Computed values

formula & space group & case & theory & average P–W bond length over 2 bonds to the defect P [Å] \\
\hline
2H-WSe2 & P63/mmc & Nb on W's site next to P on Se's site, 2H polytype, at the measured lattice, charge 0, Cs symmetry & RPBE & 2.388 \\